According to hybrid DFT (HSE06), neutral antisite Li on the Fe sublattice (LiFe) in LiFeO3 (R-3) (periodic cell with 40 atoms) has a calculated gap between filled and empty levels of 0.790 eV, a net spin moment of the cell of 3 μB and a largest spin moment on one atom of 2.769 μB. At the SOGGA11-X level, La2FeAlO6 (I4/m) (remark: not the ground state) shows a calculated gap between filled and empty levels of 6.287 eV and a largest spin moment on one atom of 4.271 μB. According to evGW@r2SCAN, Ge substituting for N (GeN) (6-fold site) in wurtsalt ZnZrN2 (1-in-18 replacement) has a calculated gap between filled and empty levels of 0.770 eV. At the DFT (r2SCAN) level, vanadium substituting for Ti in CsNaTiO3 (Cmcm) (1-in-8 replacement) shows a calculated gap between filled and empty levels of 1.606 eV. According to DFT-LDA, neutral antisite As on the Ga sublattice (AsGa) (next to 4 Sb) in Ga2Al5As2Sb5 (R3m) (periodic cell with 42 atoms) has a calculated gap between filled and empty levels of 0.000 eV. According to hybrid DFT (HSE06), PbSe (P-3m1) has a calculated gap between filled and empty levels of 0.175 eV. According to DFT (PBEsol), the neutral Si vacancy (VSi) (site 2 of 5) in Ge7Si5 (Pm) (periodic cell with 24 atoms) has a calculated gap between filled and empty levels of 0.000 eV. According to DFT (PBEsol), Bi substituting for Te (BiTe) (site 4 of 5) in Hg3Zn2Te5 (Cm) (1-in-15 replacement) has a calculated gap between filled and empty levels of 0.000 eV. According to optB86b-vdW+U, Ge substituting for B (GeB) in chalcopyrite CuBSe2 (1-in-8 replacement) has a calculated gap between filled and empty levels of 0.000 eV. At the hybrid DFT (HSE06) level, the neutral Ge self-interstitial (Ge_i) in Ge7S2Se2Te3 (Cm) (periodic cell with 56 atoms) shows a calculated gap between filled and empty levels of 0.000 eV. At the DFT (r2SCAN) level, Hg substituting for Na in Na2AgP (Cmcm) (1 in 16) shows a calculated gap between filled and empty levels of 0.000 eV. According to DFT (PBEsol), TaNb3N4 (Amm2) has a calculated gap between filled and empty levels of 0.000 eV. At the optB86b-vdW level, a neutral Ge vacancy (next to 3 Ge and 1 Si) in Ge3Si (Pmmn) (32-atom cell) shows a calculated gap between filled and empty levels of 0.000 eV. According to DFT-LDA, CoC14N2H18O5 (Pm) has a calculated gap between filled and empty levels of 0.017 eV. At the vdW-DF2 level, the neutral Li interstitial (Li_i) in In8PAs6Sb (Fmm2) (periodic cell with 32 atoms) shows a calculated gap between filled and empty levels of 0.000 eV. At the GAM level, SrZrPdTe3 (P2_1/m) (remark: doubtful: this method may have relaxed the cell to another structure than the given one) shows a calculated gap between filled and empty levels of 0.000 eV.